We ran LAK on r²SCAN geometries on an In atom (bonded to 5 O at 2.08 to 2.14 Å) in In₂O₃ in the amorphous state (defect-free, melt-quenched sample 7) (remark: such values missed their lab check, which had only other elements; a learned potential made the glass) and found that its ¹¹⁵In quadrupolar coupling constant C_Q is 215 MHz.
When an In atom (bonded to 5 O; to 6 O without the defect; 2.98 Å from the defect) at interstitial H (charge -1; as a hydroxyl; nearest metals In at 2.6 Å, In at 3.0 Å, In at 3.0 Å, In at 3.3 Å and In at 3.3 Å) in amorphous InZnO_x (In/Zn = 5/1) is calculated with LAK on r²SCAN geometries (remark: such values missed their lab check, which had only other elements; a learned potential made the glass; the structure isn't a minimum in HSE06; it may ionize in a larger cell; metals trap two of the electrons, and in HSE06 such forms are almost never as stable as charge +1; includes a lasting rearrangement of the glass), the ¹¹⁵In quadrupolar coupling constant C_Q is -308 MHz.
We ran LAK on r²SCAN geometries on an In atom (bonded to 5 O; 2.83 Å from the defect) at interstitial H (charge +1; as a hydroxyl; nearest metals In at 2.6 Å, In at 2.6 Å, In at 2.6 Å, Ga at 2.7 Å and In at 2.8 Å) in In-Ga-Zn oxide (amorphous, 3:1:1 metal atomic ratio) (remark: such values missed their lab check, which had only other elements; a learned potential made the glass; includes a lasting rearrangement of the glass) and found that its ¹¹⁵In quadrupolar coupling constant C_Q is -248 MHz.
When an In atom (bonded to 5 O at 2.07 to 2.33 Å) in amorphous In-Ga-Zn oxide (In:Ga:Zn = 5:1:6) (defect-free, quenched sample 5) is calculated with r²SCAN with semicore states (remark: such values missed their lab check, which had only other elements; a learned potential made the glass), the ¹¹⁵In quadrupolar coupling constant C_Q is -183 MHz.
When an In atom (bonded to 5 O; 2.69 Å from the defect) at interstitial H (charge -1; as a hydroxyl; nearest metals Ga at 2.6 Å, In at 2.7 Å, In at 2.8 Å, In at 3.0 Å and In at 3.4 Å) in In-Ga-Zn oxide (amorphous, 3:2:1 metal atomic ratio) is calculated with HSE06 on r²SCAN geometries (remark: such values missed their lab check, which had only other elements; a learned potential made the glass; it may ionize in a larger cell; metals trap two of the electrons, and in HSE06 such forms are almost never as stable as charge +1), the ¹¹⁵In quadrupolar coupling constant C_Q is -332 MHz.
When an In atom (bonded to 5 O; 2.67 Å from the defect) at an O vacancy (charge +2; the missing O was bonded to 3 In; nearest metals In at 2.7 Å, In at 2.7 Å, Ga at 2.8 Å, In at 2.9 Å and In at 3.2 Å) in amorphous In-Ga oxide (In:Ga = 1:1) is calculated with r²SCAN (remark: such values missed their lab check, which had only other elements; a learned potential made the glass), the ¹¹⁵In quadrupolar coupling constant C_Q is -196 MHz and the asymmetry η_Q of the quadrupole coupling tensor is 0.47.
We ran r²SCAN on an In atom (bonded to 6 O; to 5 O without the defect; 3.78 Å from the defect) at an O vacancy (charge +2; the missing O was bonded to 2 In and 1 Zn; nearest metals In at 2.3 Å, Zn at 2.4 Å, In at 2.6 Å, Zn at 2.9 Å and In at 3.1 Å) in In-Ga-Zn oxide (amorphous, 4:1:1 metal atomic ratio) (remark: such values missed their lab check, which had only other elements; a learned potential made the glass) and found that its ¹¹⁵In quadrupolar coupling constant C_Q is -234 MHz and its asymmetry η_Q of the quadrupole coupling tensor is 0.63.
When an In atom (bonded to 6 O at 2.09 to 2.32 Å) in amorphous In-Ga oxide (In:Ga = 3:1) (defect-free, quenched sample 7) is calculated with LAK on r²SCAN geometries (remark: such values missed their lab check, which had only other elements; a learned potential made the glass), the ¹¹⁵In quadrupolar coupling constant C_Q is -180 MHz.
We ran HSE06 on r²SCAN geometries on an In atom (bonded to 6 O; 2.76 Å from the defect) at two interstitial H from a split H2 (charge 0; as one H on metal and a hydroxyl; the metals nearest to either H are In at 1.7 Å, Ga at 2.5 Å, In at 2.7 Å, In at 2.8 Å and In at 3.0 Å) in amorphous In-Ga oxide (In:Ga = 2:1) (remark: such values missed their lab check, which had only other elements; a learned potential made the glass) and found that its ¹¹⁵In quadrupolar coupling constant C_Q is -271 MHz.
When an In atom (bonded to 5 O; 3.36 Å from the defect) at an O vacancy (charge +2; the missing O was bonded to 2 In and 2 Zn; nearest metals Zn at 2.3 Å, Zn at 2.4 Å, In at 2.5 Å, In at 2.6 Å and Zn at 2.9 Å) in amorphous In-Zn oxide (In:Zn = 1:3) is calculated with HSE06 on r²SCAN geometries (remark: such values missed their lab check, which had only other elements; a learned potential made the glass), the ¹¹⁵In quadrupolar coupling constant C_Q is 189 MHz.
We ran HSE06 on r²SCAN geometries on an In atom (bonded to 6 O; 3.62 Å from the defect) at an O vacancy holding one H (charge -1; as H on metal; the missing O was bonded to 2 Ga and 1 Zn; nearest metals Ga at 1.6 Å, Zn at 1.7 Å, Ga at 1.9 Å, Ga at 2.9 Å and Zn at 3.4 Å) in In-Ga-Zn oxide (amorphous, 1:3:2 metal atomic ratio) (remark: such values missed their lab check, which had only other elements; a learned potential made the glass; it may ionize in a larger cell; metals trap two of the electrons, and in HSE06 such forms are almost never as stable as charge +1) and found that its ¹¹⁵In quadrupolar coupling constant C_Q is 130 MHz.
We ran r²SCAN on an In atom (bonded to 6 O; 3.63 Å from the defect) at interstitial H (charge -1; as H on metal; nearest metals Ga at 1.6 Å, Ga at 2.3 Å, Ga at 2.4 Å, Ga at 2.8 Å and Ga at 3.0 Å) in amorphous InGaO_x (In/Ga = 1/5) (remark: such values missed their lab check, which had only other elements; a learned potential made the glass; usually not the lowest form at this charge; the sign means little, as η is near 1) and found that its ¹¹⁵In quadrupolar coupling constant C_Q is 158 MHz and its asymmetry η_Q of the quadrupole coupling tensor is 0.94.
We ran LAK on r²SCAN geometries on an In atom (bonded to 5 O at 2.04 to 2.55 Å) in In-Ga-Zn oxide (amorphous, 10:1:1 metal atomic ratio) (defect-free, melt-quenched sample 7) (remark: such values missed their lab check, which had only other elements; a learned potential made the glass) and found that its ¹¹⁵In quadrupolar coupling constant C_Q is 303 MHz.
We ran LAK on r²SCAN geometries on an In atom (bonded to 6 O at 2.10 to 2.24 Å) in amorphous InZnO_x (In/Zn = 2/1) (defect-free, melt-quenched sample 8) (remark: such values missed their lab check, which had only other elements; a learned potential made the glass) and found that its ¹¹⁵In quadrupolar coupling constant C_Q is 182 MHz.
When an In atom (bonded to 5 O at 2.07 to 2.25 Å) in amorphous In-Ga-Zn oxide (In:Ga:Zn = 5:1:3) (defect-free, quenched sample 6) is calculated with r²SCAN with semicore states (remark: such values missed their lab check, which had only other elements; a learned potential made the glass), the ¹¹⁵In quadrupolar coupling constant C_Q is -132 MHz.
When an In atom (bonded to 6 O; 2.86 Å from the defect) at interstitial H (charge -1; as a hydroxyl; nearest metals Ga at 2.3 Å, Ga at 2.3 Å, Ga at 2.7 Å, In at 2.8 Å and In at 2.9 Å) in In-Ga-Zn oxide (amorphous, 2:3:1 metal atomic ratio) is calculated with HSE06 on r²SCAN geometries (remark: such values missed their lab check, which had only other elements; a learned potential made the glass; metals trap two of the electrons, and in HSE06 such forms are almost never as stable as charge +1), the ¹¹⁵In quadrupolar coupling constant C_Q is -167 MHz.